First-principles data

According to r²SCAN+rVV10, In2CdGeP4 [I-42m, no. 121] has a mass per unit volume of 4.69 g/cm3, an energy relative to the most stable decomposition products of 5 meV per atom and a cohesion energy of 3.36 eV/atom.
According to r²SCAN+rVV10, Hf2RbSe6 [Immm, no. 71] has a mass per unit volume of 6.70 g/cm3, an energy relative to the most stable decomposition products of 14 meV per atom, a cohesion energy of 4.69 eV/atom and a D(EF) of 0.07 per eV per atom.
According to DFT (r2SCAN), ZnBaSb2 [I4/mmm, no. 139] has a mass per unit volume of 6.10 g/cm3, an energy relative to the most stable decomposition products of 11 meV per atom, a cohesion energy of 2.89 eV/atom and a D(EF) of 0.129 per eV per atom. Measurements on it find a density of 6.12 g/cm³ (SrZnBi2 type, single crystal, X-ray density, X-ray diffraction).
At the r²SCAN+U level, V2Zn3O8 [C2/m, no. 12] shows a mass per unit volume of 4.96 g/cm3 and an energy relative to the most stable decomposition products of 4 meV per atom. Measurements on V2Zn3O8 (Cmce) find a density of 5000 kg/m³.
At the r²SCAN+rVV10 level, cubic perovskite ZrBaO3 shows a mass per unit volume of 6.23 g/cm3, an energy relative to the most stable decomposition products of -54 meV per atom and a cohesion energy of 7.02 eV/atom. In the lab, it shows a density of 6.26 g/cm³ (cubic, theoretical density).
According to OFR2, Ag2Sr [Imma, no. 74] has a mass per unit volume of 6.80 g/cm3 and a D(EF) of 0.36 per eV per atom.
At the r²SCAN+U level, Cd(VO)2(PO4)2 [Fdd2] shows a mass per unit volume of 4.41 g/cm3 and an energy relative to the most stable decomposition products of -12 meV per atom.
At the r²SCAN+rVV10 level, AuPt8 [Immm, no. 71] shows a mass per unit volume of 21.17 g/cm3, an energy relative to the most stable decomposition products of 30 meV per atom, a cohesion energy of 5.84 eV/atom and a D(EF) of 1.50 per eV per atom.
At the DFT (r2SCAN) level, Ag2PtY3 [P-3m1, no. 164] shows a mass per unit volume of 8.25 g/cm3, an energy relative to the most stable decomposition products of 14 meV per atom, a cohesion energy of 4.63 eV/atom and a D(EF) of 0.50 per eV per atom.
At the DFT (r2SCAN) level, KPrTe4 [P4/nbm] shows a mass per unit volume of 5.30 g/cm3 and an energy relative to the most stable decomposition products of -3 meV per atom.
At the r²SCAN+rVV10 level, Y3GeTe2 [Immm] shows a mass per unit volume of 5.88 g/cm3, an energy relative to the most stable decomposition products of 15 meV per atom, a cohesion energy of 5.19 eV/atom and a D(EF) of 0.32 per eV per atom.
According to r²SCAN+rVV10, SnCdLi2Se4 [Pmn2_1, no. 31] has a mass per unit volume of 4.51 g/cm3, an energy relative to the most stable decomposition products of -20 meV per atom and a cohesion energy of 3.27 eV/atom. Experiment gives SnCdLi2Se4 (orthorhombic) a density of 4.511 g/cm³ (calculated from X-ray cell).